{"formula": "V₂Pd₃S₈", "sg": "P3̄m1", "case": "mobile electrons", "xc": "HSE06 + spin-orbit coupling", "highest power factor over relaxation time (300 K) [×10¹⁰ W/(m K² s)]": 8.7, "highest power factor over relaxation time (600 K) [×10¹⁰ W/(m K² s)]": 19, "highest power factor over relaxation time (900 K) [×10¹⁰ W/(m K² s)]": 27}
{"formula": "PdSe₂O₅", "sg": "C2/c", "case": "mobile electrons", "xc": "r2SCAN + spin-orbit coupling", "remark": "The undoped crystal's own electrons and holes change the coefficient by 10 μV/K or more up to 10¹⁸ per cm³ at 900 K, and the second set's often at heavier doping and lower temperature too. Those values hang on the gap, and on giving electrons and holes the same relaxation time. r2SCAN usually makes a gap too narrow. HSE06 gives these bands a gap of 2.84 eV", "Seebeck coefficient at 600 K (doping 1e+18 per cm³) [μV/K]": -718, "Seebeck coefficient at 600 K (doping 1e+19 per cm³) [μV/K]": -520, "Seebeck coefficient at 600 K (doping 1e+20 per cm³) [μV/K]": -322, "Seebeck coefficient at 600 K (doping 1e+21 per cm³) [μV/K]": -125}
{"formula": "Sr₆P₃N", "sg": "R3̄", "xc": "r2SCAN + spin-orbit coupling", "remark": "The undoped crystal's own electrons and holes change the coefficient by 10 μV/K or more up to 10¹⁹ per cm³ at 900 K, and the second set's often at heavier doping and lower temperature too. Those values hang on the gap, and on giving electrons and holes the same relaxation time. r2SCAN usually makes a gap too narrow. HSE06 gives these bands a gap of 1.54 eV; The holes are so heavy that they may hop rather than move in bands, which the calculation assumes", "undoped Seebeck coefficient (900 K) [μV/K]": -641}
{"formula": "Pt₂Mn", "sg": "I4₁/amd", "xc": "r2SCAN meta-GGA", "remark": "without LO-TO splitting", "highest zone-center phonon frequency [cm-1]": 227}
{"formula": "ordered In₀.₅Ga₀.₅As", "sg": "I4̄2d", "xc": "r2SCAN meta-GGA", "band edge's slope at 300 K (conduction edge at a fixed lattice) [meV/K]": -0.06, "band edge's zero point shift (conduction edge at a fixed lattice) [meV]": -8, "band edge's shift at 300 K (conduction edge at a fixed lattice) [meV]": -22}
{"formula": "Zr3SnO8", "sg": "P-43m", "case": "holes", "xc": "HSE06 + spin-orbit coupling", "Seebeck coefficient at 900 K (doping 1e+18 per cm³) [μV/K]": 905, "Seebeck coefficient at 900 K (doping 1e+19 per cm³) [μV/K]": 706, "Seebeck coefficient at 900 K (doping 1e+20 per cm³) [μV/K]": 508, "Seebeck coefficient at 900 K (doping 1e+21 per cm³) [μV/K]": 308}
{"formula": "LuSF", "sg": "R3̄m", "xc": "r2SCAN meta-GGA", "static dielectric constant": 13.6}
{"formula": "BaGa2As2", "sg": "P21/c", "xc": "r2SCAN+rVV10", "remark": "without LO-TO splitting", "highest zone-center phonon frequency [cm-1]": 257}
{"formula": "W2O3(PO4)2", "sg": "Pnma", "xc": "HSE06 hybrid DFT", "electronic permittivity": 3.36, "refractive index": 1.83, "birefringence": 0.066, "reflectance below the gap": 0.086, "electronic polarisability [Å³ per formula unit]": 20.9}
{"formula": "PbK₂P₄O₁₂", "sg": "I4̄", "case": "mobile electrons", "xc": "HSE06 + spin-orbit coupling", "highest power factor over relaxation time (300 K) [×10¹⁰ W/(m K² s)]": 4.5, "highest power factor over relaxation time (600 K) [×10¹⁰ W/(m K² s)]": 7.2, "highest power factor over relaxation time (900 K) [×10¹⁰ W/(m K² s)]": 7.4}
{"formula": "ZnCd₂Hg₂Se₅", "sg": "I4̄m2", "xc": "r2SCAN+rVV10", "remark": "without LO-TO splitting", "highest zone-center phonon frequency [cm-1]": 207}
{"formula": "Ge₄SiS₆", "sg": "Cc", "xc": "r2SCAN and r2SCAN+rVV10", "remark": "signs depend on the cell's orientation", "ions' part of the Pockels coefficient (r33) [pm/V]": 0.75, "ions' part of the Pockels coefficient (r42) [pm/V]": -1.22, "ions' part of the Pockels coefficient (r21) [pm/V]": 1.68, "ions' part of the Pockels coefficient (r51) [pm/V]": -0.86, "ions' part of the Pockels coefficient (r53) [pm/V]": -1.06, "ions' part of the Pockels coefficient (r31) [pm/V]": -0.82}